DFT results

crystal  space group  system  functional  remark  result
diamond cubic Si  Fd-3m, No. 227  niobium interstitial defect (Nbᵢ), charge +2, spin 3/2, about Td symmetry, nucleus: Si with 4 Si at 2.35 to 2.36 Å, 4.54 Å from the atom with the most spin, mean of 12 alike  PBEsol on HSE06 geometries  sensitive to the k-mesh; the isotropic part lacks core polarization  isotropic hyperfine constant a(²⁹Si) -2.85 MHz; anisotropic ²⁹Si hyperfine constant b (A∥ = a + 2b) 0.22 MHz
MoO₂Br₂* → MoO₂Br* + Br* on Mo(110) precovered with 3.6 C₂H₅/nm²  -  in-plane cell area 1.12 nm²  harmonic transition-state theory on optB88-vdW//rev-vdW-DF2  the same calculation in rev-vdW-DF2 missed its lab check on clean surfaces' barriers; the barrier may be too high, as the path starts above the reactants' lowest state; the saddle has no imaginary mode on a rigid slab; the layer rearranges into a higher form than its reference, and a lower one may exist; may be too fast, as any rise to the separated fragments isn't counted  log10 of the reactive sticking probability at 300 °C, assuming no blocking by the layer 0.0
reaction AlCpI2* → AlCpI* + I* on Al-terminated γ-TiAl(110)  -  -  harmonic transition-state theory on RPBE//rev-vdW-DF2  the barrier may be too low, as DFT didn't follow the whole path  200 °C forward rate constant, log10(k/s⁻¹) 8.5; 300 °C forward rate constant, log10(k/s⁻¹) 9.3; 400 °C forward rate constant, log10(k/s⁻¹) 9.8; log10 kb (s⁻¹ per site, unit coverages) at 300 °C 5.5; log10 of the reaction probability per gas-surface collision at 300 °C -3.6
(10-14) facet of MgCl₂  -  ligand transfer Cl* + Hacac → acac* + HCl, which hands acac to a top Mg atom (originally bonded to 5 Cl), surface area of 1.56 nm² per cell  r²SCAN+rVV10  -  change in zero-point energy on adsorption, before reaction 0.01 eV; ΔE_ZPE for the reaction, from isolated reactants to isolated products -0.15 eV
gaseous IrBr4⁺  -  singlet, cation of: iridium tetrabromide  ωB97X-D3(BJ)  -  iridium–bromine distance (centre to ligand) 2.279 Å; min ∠Br-Ir-Br 109 deg; largest Br–Ir–Br bond angle 110 deg
an adatom of O on free-standing monolayer GeS (puckered)  -  -  r²SCAN+rVV10  the same atoms are lower as another defect; an unsure charge correction; such values missed their lab check  (+2/0) CTL above the VBM -0.61 eV; (+2/0) CTL below the CBM 2.59 eV; defect level ε(+2/0) with respect to the vacuum level -5.95 eV; (0/-2) CTL above the VBM 1.82 eV; (0/-2) CTL below the CBM 0.16 eV; defect level ε(0/-2) with respect to the vacuum level -3.51 eV
[Zr(NH₂O)(OH)₃(H₂O)₂] (solvent: water)  -  distorted pentagonal bipyramidal, singlet, ligand bound by 1 O on N and 1 amine N; ligand, in any protonation state: hydroxylamine  B3LYP-D4/C-PCM with no outer waters  -  bond length from Zr to the ligand's O on N 2.083 Å; d(Zr–N_amine) 2.269 Å; minimum Zr–OH bond distance 2.036 Å; maximum Zr–O bond length to a hydroxide ligand 2.063 Å; minimum Zr–O(H2O) bond distance 2.465 Å; maximum Zr–O distance to coordinated water 2.537 Å
one Co atom on free-standing pristine monolayer h-BN  -  -  rev-vdW-DF2 on r²SCAN+rVV10 geometries  not checked against measurements; assumes that the spin changes freely  penetration barrier through the sheet from the landing site 4.63 eV
clean (111) surface of rhodium  -  C atom (bonded to 3 H and C) of intact adsorbed EtOH, adsorbed at a surface density of 1.01 × 10¹⁴ per cm²  r²SCAN on r²SCAN+rVV10 geometries  -  C Bader charge (ground state) -0.04 e; final-state partial charge on C from Bader analysis, including the charge of the core hole -1.13 e; adsorbate Bader electron gain in the core-hole state (overstates charge transfer) 0.32
polar orthorhombic (Pca21) HfO2 with Ti on 6.25% of the cation sites  -  (111) film at +1% biaxial strain, one quasi-random Hf30Ti2O64 cell  r²SCAN+rVV10  -  mean Z* of Ti 5.23 e; mean Z* of Hf 5.23 e; mean Z* of O -2.61 e
amorphous HfO₂ surface with an OH density of 6.7 nm⁻²  -  reaction O-H* + MoCl5 → O-MoCl4* + HCl at a full inhibitor layer of aniline (bound by aniline + OH* → C6H6N* + H2O; 4.2 per nm²), supercell area 1.19 nm², p_gas = 10 Pa  transition-state theory on HSE06-D3(BJ)//r²SCAN+rVV10  not checked against measurements; one patch of a glass that a learned potential made; the adsorbed precursor is ionized, so this holds only at about one per cell; with estimated vibrations  log10 of the net rate per site in s⁻¹ at 250 °C, ignoring competing reactions -15.3; log10 of the net rate per site in s⁻¹ at 400 °C, ignoring competing reactions -12.3; log10 of the net rate per site in s⁻¹ at 550 °C, ignoring competing reactions -10.4
Cu₃Al  Pmmn, No. 59  cell chosen so that a < b  RPBE on rescaled r²SCAN geometries  not checked against measurements  bulk ballistic conductance per unit area along [010] at room temperature 0.953 ×10¹⁵ S/m²
amorphous SiO₂ surface with an OH density of 4.1 nm⁻²  -  reaction O-H* + SiMe3Cl → O-SiMe3* + HCl (SiMe3Cl = chlorotrimethylsilane), A = 1.45 nm² per cell  rev-vdW-DF2//r²SCAN+rVV10  not checked against measurements; one patch of a glass that a learned potential made; the slab has a lower form  final-state energy with products adsorbed, relative to reactants at infinite separation -0.58 eV; overall reaction energy, separated reactants to separated products -0.27 eV; energy cost of desorbing the volatile by-product 0.32 eV
bare ruthenium(0001)  -  dicarbonyl(cyclopentadienyl)cobalt adsorbed on a full inhibitor layer of aniline (bound by aniline → C6H6N* + ½ H2; 1.9 per nm²), A = 1.57 nm² per cell  transition-state theory on optB88-vdW//r²SCAN+rVV10  not checked against measurements; with estimated vibrations  Arrhenius activation energy Ea,des for desorption of the intact molecule, T = 250 °C 2.59 eV; log10[k_des,mol (s⁻¹)] at 150 °C -12.2; log10[k_des,mol (s⁻¹)] at 250 °C -6.3; log10[k_des,mol (s⁻¹)] at 350 °C -2.3
bare copper(111)  -  bis(cyclopentadienyl)ruthenium adsorbed on a full inhibitor layer of acetic acid (bound by AcOH → C2H3O2* + ½ H2; 6.7 per nm²), less one molecule per cell,, A = 1.48 nm² per cell  transition-state theory on rev-vdW-DF2//r²SCAN+rVV10  not checked against measurements; with estimated vibrations  Arrhenius activation energy Ea,des for desorption of the intact molecule, T = 250 °C 0.39 eV; log10[k_des,mol (s⁻¹)] at 150 °C 11.7; log10[k_des,mol (s⁻¹)] at 250 °C 12.6
amorphous TiO₂ surface with an OH density of 4.1 nm⁻²  -  methoxo(methyl)bis(methylcyclopentadienyl)hafnium adsorbed, A = 1.46 nm² per cell  transition-state theory on HSE06-D3(BJ)//r²SCAN+rVV10  not checked against measurements; one patch of a glass that a learned potential made  Arrhenius activation energy Ea,des for desorption of the intact molecule, T = 250 °C 1.64 eV; log10[k_des,mol (s⁻¹)] at 150 °C 2.3; log10[k_des,mol (s⁻¹)] at 250 °C 6.0; log10[k_des,mol (s⁻¹)] at 350 °C 8.6; log10[k_des,mol (s⁻¹)] at 450 °C 10.4
titanium–technetium neutral-atom pair in isolation  -  classical trajectories on the repulsive branch of the lowest potential curve found, at the stated c.m. energy  scalar-relativistic MP2  not checked against measurements; less sure, as one determinant describes the pair poorly; far from CCSD(T), as second order isn't enough  transport cross section at 100 eV 3.53 Å²; transport cross section at 300 eV 2.34 Å²; transport cross section at 1000 eV 1.33 Å²; transport cross section at 3000 eV 0.676 Å²
F-doped silicon oxide (SiOF) with 7 at.% F (amorphous Si₃₆F₈O₆₈ model)  -  one HF molecule, guest in the most stable position of one cell, its centre 2.61 Å from the nearest atom of the empty glass, nearest guest–host pair H–O at 1.71 Å  rev-vdW-DF2 on r²SCAN+rVV10 geometries  not checked against measurements; the glass is a bond-switching model  energy of solution from the gas phase (negative if energetically favourable) -0.37 eV
Mg-doped GaN (P63mc, 2.08% of Ga sites substituted, 9.2×10²⁰ cm⁻³)  -  periodically repeated neutral dopants, lattice constants fixed at the undoped r2SCAN values, no SOC  LAK on r²SCAN geometries  the same calculation in HSE06 missed its lab check  calculated change in the gap between the host-like VBM and CBM on doping 0.029 eV
beta-Si₃N₄  -  hafnium substituting for silicon (Hf_Si), q = -1, S = 1/2, approximate Cs symmetry  HSE  -  integrated spin density summed over all Hf sites 0.38 electrons; integrated spin density summed over all N sites 0.30 electrons; integrated spin density summed over all Si sites 0.32 electrons
amorphous InGaZnO4 of low density (5.24 g/cm³)  -  In atom (bonded to 4 O; 3.17 Å from the defect) at interstitial H (charge -1; as H on metal; nearest metals In at 1.8 Å, Zn at 2.0 Å, Zn at 2.4 Å, Zn at 2.5 Å and In at 3.2 Å)  LAK on r²SCAN geometries  such values missed their lab check, which had only other elements; a learned potential made the glass; usually not the lowest form at this charge  ¹¹⁵In C_Q 306 MHz
freestanding (001)-oriented Hf₀.₅Zr₀.₅O₂ thin film 8 cation layers thick, cut from the ferroelectric orthorhombic Pca2_1 phase  -  polar along c, alternating Hf/Zr cation planes, 26 Å² surface cell with 2 O per face exchanged for 2 F each, faces named after the polarization direction as cut  r²SCAN+rVV10  not checked against measurements; the film left that phase as it relaxed, and what it became depends on the search  bulk-referenced out-of-plane strain between cation planes 7 and 8 (labeled from the face with positive bound polarization charge) 11.5 %
Ti(N(CH3)2)(NH2)Cp adsorbed on N/Ti-terminated TiN(100)  -  -  r²SCAN+rVV10//rev-vdW-DF2  the same calculation in rev-vdW-DF2 missed its lab check  ΔEf [Ti(s), CH₄(g), NH₃(g), H₂(g) reference] 3.94 eV
lanthanum-doped wurtzite AlN, 25% of cation sites, column-ordered along the c direction  -  stress: 0, cell: Al₃₆La₁₂N₄₈, polarization switching: homogeneous, path: via layered hexagonal  r²SCAN+rVV10  -  mean anion displacement relative to the cations 1.218 Å; mean effective charge of an anion over its switching displacement -2.94 e
the reaction Al(iPr-amd)(C2H5)2* → Al(C2H5)2* + iPr-amd* on Al-terminated θ-CuAl2(001)  -  iPr-amd: N,N'-diisopropylacetamidinate  RPBE//rev-vdW-DF2  the saddle has no imaginary mode on a rigid slab; DFT didn't follow the whole path; the reactant is unbound in this method, so this means little  intrinsic activation energy of the surface step, from the adsorbed reactant 0.88 eV
one arsenic atom incorporated on the silicon sublattice of NiSi at 2.5 Å below the Ni/Si-terminated (111) face  -  c > a > b cell setting  r²SCAN+rVV10 on rescaled rev-vdW-DF2 geometries  the same calculation in rev-vdW-DF2 missed its lab check on pure metals  substitution energy of As for Si (As referenced to gas-phase AsH₃ minus 3/2 H₂, Si to solid Si) 0.04 eV; solute segregation energy (zero at the corresponding site 4.9 Å deep, negative where this site is more stable) 0.00 eV
rhombohedral LiNbO₃  R3c, No. 161  yttrium substituting for lithium (Y_Li), μi = μi(pure element) for every species  rev-vdW-DF2 with HSE06 band edges  not checked against measurements  midgap formation energy -4.47 eV; equilibrium charge state for a mid-gap Fermi level 2 e
amorphous In-Ga-Zn oxide (In:Ga:Zn = 2:1:2)  -  In atom (bonded to 4 O; to 5 O without the defect; 2.55 Å from the defect) at an O vacancy holding two H (charge 0; as two H on metals; the missing O was bonded to 3 In and 1 Ga; nearest metals Ga at 1.9 Å, In at 2.3 Å, In at 2.6 Å, In at 2.6 Å and Ga at 3.3 Å)  r²SCAN  not checked against measurements; a learned potential made the glass; with the core hole its sign may differ  initial-state In 1s binding energy relative to the average for indium in the defect-free film 0.39 eV; initial-state In 1s core-level shift (CLS) from the same atom's binding energy in the pristine structure 0.31 eV
the gas-phase dissociation isoprene → CH3CCH2 + C2H3  -  parent molecule: 2-methyl-1,3-butadiene  ωB97M-V//ωB97X-D3(BJ)  not checked against measurements  D_0 4.78 eV
loss of one H atom from adsorbed HCO to the Ir(211) surface, leaving CO* and H*  -  -  RPBE//rev-vdW-DF2  the saddle is mainly another motion than the bond's breaking  intrinsic activation energy of the surface step, from the adsorbed reactant 0.43 eV
gas-phase bond fission of SiH(OH)₃ yielding Si(OH)₃ + H  -  -  ωB97M-V//ωB97X-D3(BJ)  not checked against measurements  D_0 4.15 eV
e + HfCl₃ → Cl + HfCl₂+ + 2e (dissociative ionization, gas phase)  -  -  CCSD(T)//ωB97X-D3(BJ)  not checked against measurements  0 K thermochemical limit for the reaction 12.71 eV